gas-phase negative ion formation via e⁻ + SiHFBr<sub>2</sub> → SiHBr<sub>2</sub>⁻ + F by CCSD(T)//ωB97X-D3(BJ) (remark: not checked against measurements) -> 0 K thermochemical threshold energy 3.97 eV
a stack of amorphous SiO2 between Ru(0001) electrodes with 1.1 more O per nm², interface 1 by LAK (remark: one small model of the interface; the same calculation in HSE06 failed its lab check on electron barriers) -> energy separation of the Fermi level above the oxide valence band maximum 3.46 eV
SiH<sub>4</sub> adsorbed on the Si-terminated C54-TiSi<sub>2</sub>(111) surface precovered with 8.8 Si atoms/nm², 1.36 nm² cell by r²SCAN+rVV10//rev-vdW-DF2 (remark: the same calculation in rev-vdW-DF2 missed its lab check on clean surfaces; a pose with a barely broken bond is lower; an adsorbed state may be short-lived) -> change in adsorption energy relative to the clean surface (positive = weaker binding) -0.02 eV
rhodium [Fm-3m, cubic], suspended (100)-oriented film, 0.95 nm in thickness,, 5 atomic layers by RPBE on rescaled r²SCAN geometries (remark: not checked against measurements) -> energy per atom relative to the bulk crystal at 0 K 0.393 eV atom⁻¹, (E − E<sub>bulk</sub>)/A at 0 K (A the nominal surface area) 2.12 J m⁻²
SiOCH, modeled as methylated amorphous SiO<sub>2</sub> with 2.8 Si-CH<sub>3</sub> and 1.4 OH per nm², reaction [C4H12NSi]* + Ru(C6H6)(chd) → [C4H12NSi]Ru(C6H6)* + chd (Ru(C6H6)(chd) = (benzene)(1,3-cyclohexadiene)ruthenium) at a full inhibitor layer of bis(dimethylamino)dimethylsilane (bound by SiMe2(NMe2)2 + H* → SiC4H12N* + C2H7N; 0.7 per nm²), 1.45 nm² cell, gas at 10 Pa by transition-state theory on r²SCAN+rVV10 (remark: not checked against measurements; from a constrained structure, not a true saddle; one patch of a glass that a learned potential made; the products lie above the transition state; the slab may have a lower form; with estimated vibrations) -> log10 of the net turnover frequency in s⁻¹ at 150 °C, neglecting competing reactions -24.4, log10 of the net turnover frequency in s⁻¹ at 250 °C, neglecting competing reactions -19.9, log10 of the net turnover frequency in s⁻¹ at 350 °C, neglecting competing reactions -17.0
the aqueous cleavage of the Si-O bond of Si(OH)2-O in the ring Si(OH)2O(SiH2O)3 (a cluster model of SiO2) by HF2⁻, 3 further explicit waters, etchant at 1 mol/L, associative path by ωB97M-V/C-PCM//B3LYP-D4 (remark: this method missed its lab check; the change with temperature is unreliable) -> decadic logarithm of the Eyring–Polanyi rate per bond in s⁻¹ at 80 °C with etchant at 1 mol dm⁻³ 4.7
N in place of O at the 180° domain wall on (11-20) in R3c LiNbO3, the Y wall, charge -1, defect at (0.25, 0.625, 0.875) of the non-polar parent's rhombohedral cell, one defect per 82 Å² of wall by LDA on r²SCAN+rVV10 geometries (remark: not checked against measurements; uncorrected for its images' field, which can attract the wall) -> migration barrier for the domain-wall step through the defect, easier direction 0.091 eV, energy barrier for the DW to step through the point defect, hard direction of motion 0.196 eV, overall energy barrier for the domain wall to pass the defect, easier direction 0.283 eV, overall DW propagation barrier across the defect site (harder direction) 0.307 eV
amorphous ternary oxide containing indium and gallium in a mole ratio of 1 to 2, Ga atom (bonded to 4 O; 3.80 Å from the defect) at an O vacancy (charge 0; the missing O was bonded to 1 In and 2 Ga; nearest metals Ga at 1.6 Å, Ga at 1.8 Å, In at 2.2 Å, Ga at 3.2 Å and Ga at 3.5 Å) by LAK on r²SCAN geometries (remark: such values missed their lab check; a learned potential made the glass) -> ⁷¹Ga QCC (C_Q) 18.6 MHz
aluminum nitride, interstitial N, charge +3 by r²SCAN (remark: such values missed their lab check) -> N 1s binding energy shift relative to defect-free bulk in the initial-state approximation (single atom 0.0 Å from the defect centre) 7.72 eV, N 1s binding energy shift relative to defect-free bulk in the initial-state approximation (single atom 1.1 Å from the defect centre) 7.60 eV, N 1s binding-energy shift from the defect-free crystal in the initial-state approximation (average of 2 atoms 2.6 Å from the defect center) 1.58 eV, N 1s binding-energy shift from the defect-free crystal in the initial-state approximation (average of 2 atoms 2.7 Å from the defect center) 1.73 eV, initial-state ΔE<sub>B</sub>(N 1s), defective minus perfect crystal, for a single atom 3.2 Å from the defect centre (lower signed value of 2 site types there) 1.37 eV, initial-state N 1s core-level binding energy shift relative to the pristine crystal, averaged over 2 atoms at 3.2 Å from the defect center (higher value of 2 inequivalent site types at that distance) 1.59 eV
zirconium disilicide [Cmcm, orthorhombic], W substitutional on Zr by PBEsol (remark: not checked against measurements) -> E<sub>f</sub> − E<sub>f</sub>,min for W sites, Zr-rich limit bounded by zero native defect formation energy 1.34 eV, E<sub>f</sub> − E<sub>f</sub>,min for W sites, Si-rich limit bounded by zero native defect formation energy 0.00 eV, relative formation energy of W (most stable site = 0) at chemical potentials midway between the two limits 0.00 eV
amorphous organosilicate dielectric (SiCOH) with a CH<sub>2</sub> bridge fraction of 0.25 (model composition Si<sub>32</sub>C<sub>16</sub>O<sub>48</sub>H<sub>32</sub>), reaction Si-O + H2 → Si-H + H-O of one molecule with one Si-O bond, at one 1.63 Å bond picked for a low transition state, with the attacked Si bonded to 3 O and 1 C, and the leaving O to 2 Si at an angle of 138° to the bond by PBE0-D3(BJ) on r²SCAN+rVV10 geometries (remark: the glass is a bond-switching model) -> calculated supercell bandgap at the Γ point prior to insertion of the molecule 7.13 eV, calculated Γ-point electronic gap of the cell in the initial state (molecule in place, not yet reacted) 7.22 eV, calculated zone-centre energy gap of the cell at the reaction's saddle point 7.00 eV, calculated HOMO–LUMO gap of the product cell at Γ 7.17 eV
LaPdSb [P63/mmc], r2SCAN structure by r²SCAN+SOC + Boltzmann transport with a constant mean free path (remark: not checked against measurements; without dispersion, so weakly bound layers or chains may lie too far apart) -> relative resistivity change in a transverse magnetic field (orbital effect, averaged over three axes, B times mean free path of 100 T nm) 3.1 %, relative resistivity change in a transverse magnetic field (orbital effect, averaged over three axes, B times mean free path of 1000 T nm) 110 %, longitudinal orbital MR (three-axis average, field × mean free path = 100 T nm) 0.21 %, longitudinal orbital MR (three-axis average, field × mean free path = 1000 T nm) 3.1 %